- an As vacancy with added N near the interface of Al2O3 on Ga-terminated GaAs(001), 1.7 Å into the GaAs from interface 1, the upper cation-terminated (001) face of GaAs against Al2O3: HSE06 (remark: one site in one model; the defect moves or rebonds away from this site; includes a wider rearrangement of the stack; not checked against measurements) binding energy of N relative to a free N atom (positive if bound), charge state 0 before and after binding 5.84 eV
- oxygen-vacancy–nitrogen complex near the interface of o-HfO2(100) grown on a-SiO2, 0.3 Å into the orthorhombic HfO2 from interface 1: HSE06 (remark: one site in one model; includes a wider rearrangement of the stack; not checked against measurements) binding energy of N relative to a free N atom (positive if bound), charge state +2 before and after binding 1.78 eV, binding energy of N relative to a free N atom (positive if bound), charge state +1 before and after binding 4.25 eV
- oxygen vacancy with incorporated nitrogen near the interface of amorphous SiO2 on amorphous InGaZnO4, model 2, 1.3 Å into the amorphous InGaZnO4 from interface 2: HISS (remark: one site in one model; a lower structure may be missing; includes a wider rearrangement of the stack; an unsure charge correction; not checked against measurements) binding energy with respect to atomic N (positive = exothermic binding) at E_F = E_V of amorphous InGaZnO4 9.25 eV, energy released on binding a free N atom, with the Fermi level at mid-gap of amorphous InGaZnO4 3.92 eV
- N-decorated V_O near the interface between SiO2 and the polar GaN surfaces, 0.7 Å into the amorphous SiO2 from interface 1, the Ga face, (0001), of GaN against SiO2: HSE06 (remark: one site in one model; not checked against measurements) binding energy of N relative to a free N atom (positive if bound), charge state +1 before and after binding 4.40 eV, binding energy of N relative to a free N atom (positive if bound), charge state 0 before and after binding 5.09 eV, binding energy of N relative to a free N atom (positive if bound), charge state -1 before and after binding 6.51 eV, binding energy (BE) relative to gas-phase atomic N (E_F − E_VBM = 0 in GaN, positive means bound) 2.37 eV, N binding energy E_b (free-atom reference, positive if bound, E_F at GaN midgap) 4.78 eV, N binding energy E_b (free-atom reference, positive if bound, E_F at the GaN CBM) 6.37 eV
- oxygen-vacancy–nitrogen complex near the interface of o-Hf0.5Zr0.5O2(100) grown on a-Al2O3, 0.7 Å into the amorphous Al2O3 from interface 1: HSE06 (remark: one site in one model; a lower structure may be missing; the defect moves or rebonds away from this site; includes a wider rearrangement of the stack; not checked against measurements) binding energy of N relative to a free N atom (positive if bound), charge state +2 before and after binding 1.43 eV
- N-decorated O vacancy near the interface of amorphous HfO2 on amorphous Al2O3, 0.1 Å into the amorphous Al2O3 from interface 1: r²SCAN (remark: one site in one model; the defect moves or rebonds away from this site; a lower structure may be missing; an unsure charge correction; its depth differs with its charge; not checked against measurements) binding energy with respect to atomic N (positive = exothermic binding) at E_F = E_V of amorphous HfO2 2.82 eV
- N-decorated O vacancy near the interface of amorphous Al2O3 on amorphous In3GaZn2O8, 0.4 Å into the amorphous Al2O3 from interface 2: r²SCAN (remark: one site in one model; a nearby site is lower; a lower state of another sort isn't counted; includes a wider rearrangement of the stack; a lower structure may be missing; an unsure charge correction; not checked against measurements) binding energy with respect to atomic N (positive = exothermic binding) at E_F = E_V of amorphous In3GaZn2O8 4.31 eV
- O vacancy plus N close to the interface between Al2O3 and the (110) face of In0.5Ga0.5As, 0.3 Å into the amorphous Al2O3 from interface 1, the upper (110) face of In0.5Ga0.5As against Al2O3: HISS (remark: one site in one model; includes a wider rearrangement of the stack; not checked against measurements) binding energy of N relative to a free N atom (positive if bound), charge state 0 before and after binding 5.54 eV, N binding energy E_b (free-atom reference, positive if bound, E_F at In0.5Ga0.5As midgap) 5.54 eV, N binding energy E_b (free-atom reference, positive if bound, E_F at the In0.5Ga0.5As CBM) 5.54 eV